Simulation summary

At the DFT-PBEsol level, Pt2AcO4 [I41/a] shows an average volume per atom of 13.6 Å³ per atom. According to DFT-r2SCAN, CuZrF6 [I4/m] has an average volume per atom of 15.8 Å³ per atom. At the r2SCAN+rVV10 level, YAuO2(SeO4) [C2/m] shows an average volume per atom of 14.8 Å³ per atom. According to DFT-r2SCAN, Co8Ni3Cu3 [P-6m2] has an average volume per atom of 10.8 Å³ per atom.